First-principles data

BaAsF [Cmcm, #63] by HSEsol+SOC => average volume per atom 23 A^3/atom
Pb3SnSeTe3 [P4/mmm, #123], +1% isotropic strain within the (001) plane by PET-OMat-S (machine-learned potential) => average volume per atom 34 A^3/atom
CaCu2P [I-4m2, #119] by TM => average volume per atom 18 A^3/atom
SrCd3O4 [Pm-3m, #221] by AM05 => average volume per atom 14 A^3/atom
YZn2Ge [P4/mmm, #123], +0.8% isotropic strain within the (001) plane by r²SCAN => average volume per atom 19 A^3/atom
La2Br4ICl [Amm2, #38], pressure: 1 GPa by PBEsol => average volume per atom 30 A^3/atom
In2Ga3Al2As7 [R3m, #160] by PBEsol => average volume per atom 24 A^3/atom
B3AlP3As [Amm2, #38], pressure: 3 GPa by GFN1-xTB (tight binding) => average volume per atom 14 A^3/atom